Simulation summary

formula  space group  system  method  remark  result
InP  -  migration of the N<sub>P</sub>–Vac<sub>P</sub> pair, path: the lowest for long-range travel, charge -1  DFT (r2SCAN)  a rival form or path lies close; this method missed its lab check  migration barrier at a hydrostatic volumetric strain of -1.5% 2.054 eV; migration barrier at a hydrostatic volumetric strain of +1.5% 1.937 eV; minimum hopping barrier among orientations at ε = -1% under uniaxial stress σ ∥ [110] 2.003 eV; minimum hopping barrier among orientations at ε = +1% under uniaxial stress σ ∥ [110] 1.935 eV
near-interface trivalent silicon (two Si back bonds, one O back bond), HfSiO<sub>4</sub> on Si(001)  -  0.7 Å into the Si from interface 1, the upper (001) face of Si against HfSiO4, total charge 0, reaction: Si-H + H′2 → Si-H′ + HH′  RPBE + transition-state theory with a kT/h prefactor  one path at one site in one model; the products have a lower arrangement; the same calculation in HSE06 missed its lab check  log10 of the reverse-reaction rate per second with zero-point vibrational energy correction, 125 °C -9.3; log10 of the reverse-reaction rate per second with zero-point vibrational energy correction, 400 °C 0.0
amorphous multicomponent oxide with In, Ga and Zn cations in a mole ratio of 1:4:1  -  Ga atom (bonded to 4 O; 3.86 Å from the defect) at interstitial H (charge -1; as a hydroxyl; nearest metals Ga at 2.5 Å, In at 2.7 Å, In at 2.8 Å, In at 3.2 Å and Ga at 3.2 Å)  DFT (r2SCAN)  not checked against measurements; a learned potential made the glass; metals trap two of the electrons, and in HSE06 such forms are almost never as stable as charge +1; without the cell's charged background, about 0.2 eV higher per unit of positive charge; with the core hole its sign may differ  Ga 1s binding energy shift without final-state effects, relative to the Ga average in the defect-free film -0.37 eV; initial-state Ga 1s core-level shift (CLS) from the same atom's binding energy in the pristine structure -0.11 eV
a-InGaO (In:Ga = 1:5)  -  O atom (neighbours Ga at 1.78 Å (which has 5 O), Ga at 1.78 Å (4 O); 3.88 Å from the defect) at an O vacancy (charge 0; the missing O was bonded to 2 In and 2 Ga; nearest metals Ga at 1.0 Å, Ga at 2.2 Å, In at 2.2 Å, In at 2.8 Å and Ga at 3.2 Å), 1 eV broadening applied, energy calibrant: measured ZnO peak  r2SCAN with a full core hole  not checked against measurements; a learned potential made the glass  O K-edge absorption cross section at the 1st of 3 peaks 0.93 Mb; oxygen K-edge photoabsorption cross section at peak 2 of 3 0.92 Mb; O K-edge NEXAFS cross section at the 3rd of 3 maxima 0.44 Mb
GaAlAs2 (P-4m2) with S on 6.25% of the As sites (1.4×10²¹ cm⁻³)  -  ordered alloy, periodic array of neutral dopants, at the undoped r2SCAN lattice, no spin-orbit coupling  HSE06 on r2SCAN geometries  not checked against measurements  energy of the zone-centre electron valley measured from the conduction-band edge, without doping 0.049 eV; doping shift ΔE<sub>Γ</sub> − ΔE<sub>c</sub> of the CB valley at Γ relative to the band edge -0.157 eV; Γ→M conduction valley energy at fraction 0.94 relative to the conduction band edge (undoped host) 0.254 eV; Δ(E<sub>valley</sub> − E<sub>CBM</sub>) on doping for the conduction valley at fraction 0.94 from Γ toward M 0.060 eV
gas-phase protolytic ligand exchange between HfF4 and (CH3)2NNH2 forming Hf(CH3N(CH3)NH)F3 and HF  -  -  PBE0-D3(BJ)//ωB97X-D3(BJ)  the same calculation in ωB97M-V missed its lab check on transition metals' reaction enthalpies  ΔH<sub>rxn</sub> at 298 K 49.7 kJ mol⁻¹
amorphous Ga-Zn oxide (Ga:Zn = 2:1)  -  Zn atom (bonded to 4 O; 3.46 Å from the defect) at an O vacancy holding one H (charge +1; as H on metal; the missing O was bonded to 3 Ga; nearest metals Ga at 1.6 Å, Ga at 2.7 Å, Ga at 3.2 Å, Ga at 3.4 Å and Zn at 3.4 Å)  DFT (r2SCAN)  such values missed their lab check; a learned potential made the glass  nuclear quadrupole coupling constant C_Q of ⁶⁷Zn 33.2 MHz; asymmetry η<sub>Q</sub> of the quadrupole coupling tensor 0.67
a-GaZnO (Ga:Zn = 1:5)  -  Zn atom (bonded to 4 O; 3.81 Å from the defect) at an O vacancy holding two H (charge 0; as two H on metals; the missing O was bonded to 4 Zn; nearest metals Zn at 2.0 Å, Zn at 2.1 Å, Zn at 2.4 Å, Zn at 2.8 Å and Zn at 2.9 Å)  DFT (r2SCAN)  not checked against measurements; a learned potential made the glass; includes a lasting rearrangement of the glass; with the core hole its sign may differ  Zn 1s binding energy shift without final-state effects, relative to the Zn average in the defect-free film -0.01 eV; initial-state Zn 1s core-level shift (CLS) from the same atom's binding energy in the pristine structure -0.32 eV
the aqueous oxidation of the Si-C bond of Si(OSiH3)2(OH)-CH3 (a cluster model of a low-k organosilicate) by peracetic acid  -  3 further explicit waters, etchant at 1 mol/L, multistep oxidation  LC-ωPBE-D3(BJ)/SMD//B3LYP-D4  this method missed its lab check  largest free energy barrier at 25 °C measured from the reactants or any preceding minimum 182.5 kJ mol⁻¹; log10 of the Eyring rate constant per bond (s⁻¹) at 25 °C and 1 M etchant -19.2
non-crystalline Ti<sub>72</sub>Si<sub>18</sub>C<sub>10</sub>  -  melt-quench model, fixed atomic positions  r2SCAN + Kubo-Greenwood on PBEsol geometries  this method missed its lab check on glasses; a learned potential made the glass  electrical resistivity in the T → 0 limit 204 uOhm cm
(10-10) surface of fluorinated wurtzite-type ZnO, 11.9 F atoms/nm²  -  ligand transfer F* + BCl3 → Cl* + BFCl2, which hands Cl to a top Zn atom (originally bonded to 4 F and 1 O), simulation cell with a 1.34 nm² cross-section parallel to the surface  r2SCAN+rVV10  not checked against measurements; the surface is metastable, as it has a lower form  energy of the lowest-energy bound state located relative to the separated reactants -2.16 eV; reaction energy from the most strongly bound state found to the separated products 1.01 eV
reaction SiH3N(CH3)2* → SiH2N(CH3)2* + H* on Si-terminated PtSi(011) (axes b < a < c) precovered with 3.8 CH2CHCH2 per nm²  -  1.58 nm² of surface per periodic cell  harmonic transition-state theory on rev-vdW-DF2  this method missed its lab check on clean surfaces' barriers; may be too fast, as any rise to the separated fragments isn't counted  200 °C forward rate constant, log10(k/s⁻¹) 5.4; 300 °C forward rate constant, log10(k/s⁻¹) 6.1; 400 °C forward rate constant, log10(k/s⁻¹) 6.6
Ga DB backed by three N atoms near the interface of SiO<sub>2</sub> with the polar faces of Al<sub>0.25</sub>Ga<sub>0.75</sub>N  -  0.6 Å into the Al0.25Ga0.75N from interface 1, the metal face, (0001), of Al0.25Ga0.75N against SiO2, total charge 0, reaction: Ga-H + HF → Ga-F + H2  DFT (r2SCAN)  one path at one site in one model; may include a change elsewhere in the stack; not checked against measurements  energy of the separated products relative to the separated reactants -0.79 eV
Pt  Fm-3m  V substituting for Pt at the (111) coherent twin boundary  DFT (r2SCAN)  -  local magnetic moment on V in the bulk-like region away from the fault 0.83 Bohr magnetons
the reaction 6 [AlH(CH3)2]2(g) + 1/2 [ScBr3]2(g) → Al3Sc(s) + 6 Al(CH3)3(g) + 3 Al(CH3)2Br(g) + 6 H2(g)  -  -  rev-vdW-DF2  this method missed its lab check, putting depositions too far uphill  reaction energy from total electronic energies 3.73 eV; reaction free energy at 200 °C with each gas at 1 bar -2.45 eV; reaction free energy at 300 °C with each gas at 1 bar -3.63 eV; reaction free energy at 400 °C with each gas at 1 bar -4.82 eV
non-crystalline InGaZnO<sub>4</sub> formed by cooling at 270 kelvin per picosecond  -  O atom (neighbours Zn at 1.85 Å (which has 3 O), In at 2.03 Å (4 O), In at 2.22 Å (6 O); 3.19 Å from the defect) at an O vacancy (charge +2; the missing O was bonded to 2 In and 1 Zn; nearest metals Zn at 2.0 Å, In at 2.0 Å, In at 2.6 Å, Ga at 3.1 Å and Ga at 3.2 Å)  LAK with a full core hole on r2SCAN geometries  such values missed their lab check; a learned potential made the glass  O K-edge onset energy relative to that of the same atom in the defect-free cell -0.14 eV; ΔE<sub>centroid</sub> (O K-edge XAS, relative to the same atom without the defect) 0.38 eV
O dangling bond (backed by one Ge) with added H near the interface of GeO2 on Ge(001)  -  5.0 Å into the a-GeO<sub>2</sub> from interface 2  DFT (r2SCAN)  one site in one model; a lower structure may be missing; not checked against measurements  defect passivation energy with chemical potentials set by H<sub>2</sub> molecules (Fermi energy at Ge midgap, negative if exothermic) -2.51 eV
reaction MoH2(EtCp)2* + O* → MoH2(cyclo[C(CHCH3)CHCHCHCH])(EtCp)* + OH* on Mo(110) precovered with 9.1 O per nm²  -  1.75 nm² of surface per periodic cell  harmonic transition-state theory on RPBE//rev-vdW-DF2  an adsorbate's ring lies on the surface, and has nearly left its metal; a lower minimum lies just before the saddle; may be too fast, as any rise to the separated fragments isn't counted  log10 of the forward rate constant in s⁻¹ at 200 °C, per site at unit coverages -5.7; log10 of the forward rate constant in s⁻¹ at 300 °C, per site at unit coverages -2.7; log10 of the forward rate constant in s⁻¹ at 400 °C, per site at unit coverages -0.6
3rd TS of Ga-Sb scission in GaSb wet etching (etchant H<sub>3</sub>PO<sub>4</sub>, water solvent, cluster model Ga(OH)<sub>2</sub>(H<sub>2</sub>O)-SbH<sub>2</sub>)  -  3 further explicit waters, etchant at 1 mol/L, a path on which the metal first binds the new group; at this point: Ga-Sb breaks  B3LYP-D4/C-PCM  the vibrations don't confirm a saddle  absolute value of the imaginary frequency 14 cm-1
α-cristobalite SiO<sub>2</sub>(101) slab bearing 4.9 single silanols (≡Si-OH) per square nanometer of surface  -  band of the rock of CH3 bonded to C (the 2nd highest in wavenumber of 5 such; 2 modes per cell) at the reacting site after the step O-HfCl3* + tBuOH → O-HfCl2(OtBu)* + HCl (earlier: HfCl4 binds at O-H and loses Cl as HCl), cell covering 1.6 square nanometres  r2SCAN+rVV10  not checked against measurements; the product may have lower forms  infrared intensity per cell for polarization perpendicular to the surface 2.0 km/mol
WO<sub>2</sub>Cl<sub>2</sub> on Si-terminated tetragonal WSi<sub>2</sub>(112) with 7.2 preadsorbed H atoms per nm²  -  1.24 nm² of surface per periodic cell  r2SCAN+rVV10//rev-vdW-DF2  the same calculation in rev-vdW-DF2 missed its lab check on clean surfaces; the layer rearranges into a higher form than its reference, and a lower one may exist; it may split as it lands  change in adsorption energy relative to the clean surface (positive = weaker binding) 0.19 eV
H–Ge(111) (one H on each surface Ge)  -  ordered monolayer of the alkyne C14H26 (Ge-H* + R-C≡CH → Ge-CH=CHR*, R = dodecyl), 4.81 × 10¹⁴ molecules/cm², 2 per cell  BEEF-vdW on rev-vdW-DF2 geometries  this kind of calculation missed its lab check; such changes were mostly too negative  work function shift relative to the uncoated surface, from the vacuum potential step in the absence of band bending -1.10 eV
a Si vacancy with added 2 H near the interface of SiO2 on Si0.75Ge0.25(001) strained to Si  -  0.9 Å into the Si0.75Ge0.25 from interface 1  HISS  one site in one model; one charge is only metastable; includes a wider rearrangement of the stack; the same calculation in HSE06 missed its lab check  E<sub>t</sub> − E<sub>v</sub> (+1/0), Si<sub>0.75</sub>Ge<sub>0.25</sub> -1.27 eV
the aqueous oxidation of the Si-Si bond of SiH(SiH3)F-SiH3 (a cluster model of silicon) by ClO⁻  -  3 further explicit waters, etchant at 1 mol/L, multistep oxidation  r2SCAN-D4/SMD//B3LYP-D4  this method missed its lab check  Gibbs energy change ΔG for forming the prereaction complex from the separated reactants at 25 °C 21.5 kJ mol⁻¹; free energy of the adduct intermediate relative to the isolated reactants at 25 °C -3.7 kJ mol⁻¹; Gibbs energy of the second transition state relative to the separated reactants (Si-O forms, Si-Si breaks and O-Cl breaks, 25 °C) -2.4 kJ/mol; free energy of the product complex with respect to the isolated reactants at 25 °C -476.9 kJ mol⁻¹
monoclinic HfO2(001) on amorphous SiO2  -  O atom (bonded to 2 Si at 1.62 to 1.65 Å with an angle of 132°; 2.6 Å from the defect's centre; 6.3 Å into the amorphous SiO2 from the interface) at an O vacancy (charge 0; 4.9 Å into the amorphous SiO2 from the interface) in a stack  PBEsol ΔSCF on HSE06 geometries  atoms' shifts narrowly missed their lab check; one small model of the interface  XPS binding-energy shift of O 1s from the same atom's defect-free value -0.21 eV; contribution of initial-state effects to the oxygen 1s XPS shift compared with the same atom without the defect 0.01 eV; O 1s chemical shift due to final-state effects, relative to the same atom in the defect-free system -0.22 eV
Pt on W's site in amorphous W36Si14N50  -  mean over sites  RPBE on r2SCAN geometries  not checked against measurements; a learned potential made the glass; other atoms move most in some hops; some hops don't start from their lowest state; only 2 sites gave a value; sites were chosen for an easy hop of the host's atom  energy barrier for hopping into an adjacent W vacancy 0.89 eV
amorphous multicomponent oxide with In, Ga and Zn cations in a mole ratio of 3:1:1  -  O atom (neighbours Ga at 1.88 Å (which has 3 O), In at 2.07 Å (5 O), In at 2.10 Å (6 O); 2.94 Å from the defect) at an O vacancy (charge 0; the missing O was bonded to 2 In, 1 Ga and 1 Zn; nearest metals Ga at 1.4 Å, In at 2.0 Å, In at 2.2 Å, Zn at 2.6 Å and Ga at 3.2 Å)  r2SCAN ΔSCF  not checked against measurements; a learned potential made the glass; it may ionize in a larger cell  oxygen 1s core-level binding energy minus its mean value in the film without defects -0.37 eV
gallium-doped ZrO<sub>2</sub> in the polar Pca2_1 phase, Ga on 6.25% of cation sites with compensating V_O on 1.56% of O sites  -  biaxially strained (+2%) (001) film, single Zr<sub>30</sub>Ga<sub>2</sub>O<sub>63</sub> SQS, coherent polarization reversal, O-crossing path through Pbcm (cation planes traversed)  r2SCAN+rVV10  this method missed its lab check; real films switch at far lower fields  intrinsic switching field from the maximum slope of the energy path, forward 15.8 MV/cm; backward intrinsic coercive field (maximum-slope estimate from the switching path) 13.9 MV/cm
a 5-atom Mg cluster on bare TiN(100)  -  lowest form found, unreacted with the surface  RPBE  the same calculation in r2SCAN+rVV10 missed its lab check; a larger cell may hold a lower, longer shape; the flat form may be barely stable, or a saddle  average adatom–adatom binding energy per atom of the cluster, isolated-adatom reference (positive = attractive) 0.54 eV; energy to remove one atom from the cluster as an isolated adatom 0.56 eV; excess energy per atom relative to the bulk metal 0.55 eV; per-atom atomisation energy of the adsorbed cluster into gas-phase atoms, leaving the clean slab 0.78 eV; binding energy relative to separate adsorbed clusters of 3 and 2 atoms (positive if bound) 1.07 eV
a 6-atom Zn cluster on bare β-Si3N4(0001)  -  lowest form found, unreacted with the surface  DFT-PBEsol  the same calculation in r2SCAN+rVV10 missed its lab check; the intact adatom is only metastable; a cluster changed between flat and heaped in this method; the surface is metastable, as it has a lower form; the flat form isn't level  average adatom–adatom binding energy per atom of the cluster, isolated-adatom reference (positive = attractive) 0.23 eV; energy to remove one atom from the cluster as an isolated adatom 0.15 eV
bare monoclinic HfO2(-111)  -  C atom (bonded to 3 F and C; one of 2 alike) of intact adsorbed hexafluoroacetylacetone (enol), coverage 0.76 per nm²  HSE06 ΔSCF on r2SCAN+rVV10 geometries  not checked against measurements; at best metastable, as a reacted form is lower  core-level shift of C 1s with respect to the C bonded to 3 F and C in gaseous hexafluoroacetylacetone, averaged over 2 such atoms -1.32 eV
TiSi  Pnma  interstitial Br, another low site, Br takes a site of Si and pushes that atom out, Br next to 5 Ti and 2 Si, host Si displaced off the lattice sites, 0.59 Å from the nearest ideal Si site  RPBE on rescaled r2SCAN geometries  not checked against measurements; the lowest interstitial has a host atom off its site, which may take a high barrier to reach; the small cell strains the interstitial, raising its energy  energy relative to the most stable r2SCAN site (Br with 5 Ti and 2 Si neighbors, host Si displaced off the lattice sites) excluding zero-point energy 0.02 eV